Simulation summary

We ran DFT (PBE) on Sr$_2$TiMnO$_6$ (space group Fm$\bar{3}$m, #225) (+5.4% shear, axes [001] and [110]) (remark: doubtful) and found that its hole effective mass (harmonic mean over directions) is 2.850 m_e. When GaAl$_7$N$_8$ (space group P3m1, #156) (-2.25% biaxial strain parallel to (0001)) is calculated with mBJ, the hole effective mass (harmonic mean over directions) is 0.827 m_e.